Crystal & Case & Functional & Remark & Ionisation energy I measured to the upper of the slab's two vacuum levels [eV] & Depth of the valence band maximum below the lower of the two surface vacuum levels [eV] & Electron affinity (EA) at the higher-vacuum-level face [eV] & Electron affinity of the surface with the lower vacuum level [eV] & Computed electronic band gap (counting any surface states) [eV] \\
\hline
m-Hf$_{0.5}$Zr$_{0.5}$O$_2$ (011) slab in vacuum (P21/c, 8 cation layers) & Hf/Zr in alternate layers, double-sided adsorption, 3 H$_2$O per side, cell area 38 Å² & one-shot HSE06 on r²SCAN+rVV10 orbitals and geometries & not checked against measurements; sensitive to the arrangement of H; the k-mesh can miss a band edge & 6.75 & 6.70 & 1.12 & 1.07 & 5.63 \\